Computed values

Task: estimate the transition-state theory on rev-vdW-DF2//r²SCAN+rVV10 (no better than guessing on published processes) result for the initial uptake of MoO2Cl2 after the inhibitor 3-hexyne (100 Pa; a full layer wherever it stays) on bare Mo(110) versus AlN(0001), with NH2 on three in four of the top Al atoms and NH3 on the rest (precursor at 10 Pa) (remark: this method missed its lab check on sticking probabilities; first steps on ideal surfaces, not a film's selectivity; the limits are for a further step that takes 1 s or no time; this approach missed its lab check on selectivity; uptake on AlN is rough; uptake on Mo(110) is rough).
Answer: lower limit of log10 of the uptake rate on Mo(110) over that on AlN (250 °C) -3.8, lower limit of log10 of the uptake rate on Mo(110) over that on AlN (400 °C) -2.7, lower limit of log10 of the uptake rate on Mo(110) over that on AlN (550 °C) -2.0, upper limit of log10 of the uptake rate on Mo(110) over that on AlN (250 °C) -0.6, upper limit of log10 of the uptake rate on Mo(110) over that on AlN (400 °C) -0.3 and upper limit of log10 of the uptake rate on Mo(110) over that on AlN (550 °C) 0.0